Calculations on Ni3Sb (Pmmn, no. 59) with DFT-PBE yield a density of 9.52 g/cm³, an energy above competing phases of 7 meV/atom, a cohesive energy of 4.37 eV/atom and a states at Fermi level of 0.78 per eV per atom. With PBE+U, we obtain for NaV2F6 (P4/n, no. 85) a density of 3.13 g/cm³. With DFT-r2SCAN, we obtain for KAgC2O5 (P1, no. 1) a density of 3.42 g/cm³, an energy above competing phases of 61 meV/atom and a cohesive energy of 5.03 eV/atom. Calculations on SrMnN2 (I-42d, no. 122) with DFT-PBEsol yield a density of 5.31 g/cm³ and a states at Fermi level of 0.47 per eV per atom.